crystal  symmetry  case  method  remark  result
BPt2 (10-10) surface  P6_3/mmc, hexagonal  10.2 Å thin film  GGA-PBE  doubtful: the cells may differ in a second way, such as a distortion that only some of them made, so their differences needn't come from the stated change  mean distance to the nearest neighbour 2.150 Å; distance between the film's outermost nuclei 9.423 Å; shortest distance between two atoms 2.089 Å
Ga3S4Sb (100) surface  I4/mmm, tetragonal  8.2 Å thin film  GGA-PBE  -  mean distance to the nearest neighbour 2.552 Å; distance between the film's outermost nuclei 5.475 Å; shortest distance between two atoms 2.387 Å
CrMn3Te4  P-3m1  (10-10) surface, 3.6 Å film  GGA-PBEsol  not the ground state  mean distance to the nearest neighbour 2.750 Å; distance between the film's outermost nuclei 2.596 Å; shortest distance between two atoms 2.742 Å
HfSnO4  P21/c  (010) surface, 9.6 Å film  GGA-PBEsol  -  mean distance to the nearest neighbour 2.011 Å; distance between the film's outermost nuclei 9.228 Å; shortest distance between two atoms 1.969 Å
C  Fmmm  sheet, 3 layers  rev-vdW-DF2  -  mean distance to the nearest neighbour 1.423 Å; height between the outermost atoms 6.693 Å; mean spacing of the layers 3.346 Å
CaF2HgI2 (11-20) surface  R-3m, rhombohedral  3.9 Å thin film  GGA-PBEsol  -  mean distance to the nearest neighbour 2.389 Å; distance between the film's outermost nuclei 2.624 Å; shortest distance between two atoms 2.153 Å
Ir2ZnB2  I4/mmm  (101) surface, 5.8 Å film  GGA-PBEsol  -  mean distance to the nearest neighbour 2.159 Å; distance between the film's outermost nuclei 5.055 Å; shortest distance between two atoms 2.027 Å
AgInSn (010) surface  Amm2, orthorhombic  5.2 Å thin film  GGA-PBEsol  -  mean distance to the nearest neighbour 2.915 Å; distance between the film's outermost nuclei 3.357 Å; shortest distance between two atoms 2.875 Å
SbInSeTe2  R3m  sheet, 1 layer  PBE+D3(BJ)  -  mean distance to the nearest neighbour 2.930 Å; height between the outermost atoms 6.816 Å; lattice constant a 4.173 Å
FeMnTiV (110) surface  P4mm, tetragonal  8.1 Å thin film  GGA-PBEsol  doubtful  mean distance to the nearest neighbour 2.377 Å; distance between the film's outermost nuclei 6.337 Å; shortest distance between two atoms 2.313 Å
CoNiAl2  P4/mmm  (110) surface, 5.9 Å film  LDA  -  mean distance to the nearest neighbour 2.394 Å; distance between the film's outermost nuclei 4.167 Å; shortest distance between two atoms 2.347 Å
β-Sn-type InSb (100) surface  -  9.0 Å thin film  GGA-PBE  -  mean distance to the nearest neighbour 3.037 Å; distance between the film's outermost nuclei 6.195 Å; shortest distance between two atoms 3.004 Å
alpha-AlLiO2 (10-10) surface  R-3m, rhombohedral  8.2 Å thin film  GGA-PBE  -  mean distance to the nearest neighbour 1.874 Å; distance between the film's outermost nuclei 7.477 Å; shortest distance between two atoms 1.788 Å
Ge3C  P-6m2  (11-20) surface, 3.6 Å film  GGA-PBE  -  mean distance to the nearest neighbour 2.063 Å; distance between the film's outermost nuclei 3.533 Å; shortest distance between two atoms 1.408 Å
RuNiSi2  Pmn21  (010) surface, 10.9 Å film  r²SCAN  -  mean distance to the nearest neighbour 2.319 Å; distance between the film's outermost nuclei 9.747 Å; shortest distance between two atoms 2.263 Å
InS2Ta (11-20) surface  P-6m2, hexagonal  8.3 Å thin film  GGA-PBE  -  mean distance to the nearest neighbour 2.550 Å; distance between the film's outermost nuclei 6.922 Å; shortest distance between two atoms 2.329 Å
AuHf4Zn (100) surface  C2/m, monoclinic  11.4 Å thin film  GGA-PBEsol  -  mean distance to the nearest neighbour 2.856 Å; distance between the film's outermost nuclei 9.161 Å; shortest distance between two atoms 2.804 Å
CaSb2Zn2 (11-20) surface  P-3m1, trigonal  4.5 Å thin film  GGA-PBE  -  mean distance to the nearest neighbour 2.760 Å; distance between the film's outermost nuclei 2.830 Å; shortest distance between two atoms 2.664 Å
Ir (110) surface  -  16.3 Å thin film  r²SCAN  -  mean distance to the nearest neighbour 2.660 Å; distance between the film's outermost nuclei 14.72 Å; shortest distance between two atoms 2.612 Å
BiIn  -  (100) surface slab, thickness ≈ 7 Å, As substituted for the outermost Bi  GGA-PBE  -  mean distance to the nearest neighbour 2.807 Å; height between the outermost atoms 4.619 Å; distance from a replaced site to the nearest atom of the rest of the film 2.737 Å
MoSeTe  Pmma, orthorhombic  two-dimensional crystal, layer count 1  PBE+D3(BJ)  -  mean distance to the nearest neighbour 2.593 Å; height between the outermost atoms 3.683 Å; lattice constant a 3.394 Å; lattice constant b 5.859 Å
Pb5S2Se3 (100) surface  I4/mmm, tetragonal  6.4 Å thin film  GGA-PBEsol  -  mean distance to the nearest neighbour 2.852 Å; distance between the film's outermost nuclei 4.254 Å; shortest distance between two atoms 2.636 Å
Al4NiZn (100) surface  I422, tetragonal  6.0 Å thin film  r²SCAN  -  mean distance to the nearest neighbour 2.389 Å; distance between the film's outermost nuclei 4.712 Å; shortest distance between two atoms 2.365 Å
Janus PtSSe  -  two-dimensional crystal, N = 4 layers  PBE+D3(BJ)  -  mean distance to the nearest neighbour 2.448 Å; height between the outermost atoms 16.86 Å; mean spacing of the layers 4.776 Å